* ZnLaSi [No. 194]: LDA density of states N(E) averaged over approximately EF ± 0.2 eV 0.709 states/eV per atom
* LaAl2Ge2 [P-3m1]: GGA-PBEsol density of states N(E) averaged over approximately EF ± 0.2 eV 0.376 states/eV per atom
* alpha-elemental tin [No. 227], +4.5% shear deformation between [110] and [001]: r²SCAN density of states N(E) averaged over approximately EF ± 0.2 eV 0.047 states/eV per atom, elastic strain energy 6.811 meV per atom, σ_shear 1.358 GPa
* FePt2Ni [P4/mmm], -2.25% uniaxial strain along [001]: r2SCAN+SOC density of states N(E) averaged over approximately EF ± 0.2 eV 0.611 states/eV per atom, max. atomic spin moment ms 3.425 Bohr magnetons, maximum absolute site-resolved orbital moment m_orb 0.073 Bohr magnetons